Ca3Sn2Cu2As4 [P-3m1, no. 164] was studied in DFT (r2SCAN), where its lowest optical phonon frequency at Γ (imaginary shown as negative) equals 31.10 cm⁻¹.

Within DFT (PBEsol), RbKCd2P2 [P-3m1, no. 164] is found to have a m_e* of 0.04 m₀.

Nb3CN2 [I4/mmm, no. 139] was studied in PBEsol+DMFT, where its largest lasting magnetic moment of any d shell in the paramagnetic regime equals 0.084 μ_B, its largest instantaneous d-shell magnetic moment equals 1.631 μ_B and its QP mass enhancement equals 1.091.

SrMgIn2Zn2 [P-3m1, no. 164] was studied in AM05, where its N(E) within ~0.2 eV of E_F equals 0.399 states/eV per atom.